First-principles data

At the r²SCAN+rVV10 level, Bi$_3$SbTe$_6$ in P2$_1$/m shows a theoretical density of 7.07 g/cc, an energy above the convex hull of competing phases of 43 meV atom⁻¹ and a cohesive energy of 2.74 eV/atom. According to r²SCAN+rVV10, Tl$_2$GeS$_4$ in P-1 has a heat of formation of -0.40 eV/atom.